Calculated properties

At the DFT-r2SCAN level, CaMgSi (space group Pnma) shows a mean Bader basin volume V_Bader of Ca of 15.0 Å³, a mean Bader basin volume V_Bader of Mg of 7.5 Å³ and a mean Bader basin volume V_Bader of Si of 45.9 Å³.

At the DFT-r2SCAN level, CuAl2 (space group Pnma) shows a shortest Cu–Al bond length of 2.40 Å.

According to r²SCAN with spin–orbit coupling, K3MoO(SH)S3 (space group Pmn2_1) has a spin-splitting energy ΔE (VB) of 0.00 meV and an energy separation of the spin-split conduction bands of 0.00 meV.

At the DFT-r2SCAN level, V2Co3Pt4 (space group C2/m) shows a plasma energy ħω_p of 3.38 eV, a root-mean-square Fermi velocity of 2.77 ×10⁵ m/s, a ρ·λ of 13.4 ×10⁻¹⁶ Ω m², a ħω_p,min of 2.99 eV, a maximum plasma energy ħω_p of 3.83 eV and an electrical resistivity times electron mean free path (ρ·λ) for transport along the best axis of 10.4 ×10⁻¹⁶ Ω m².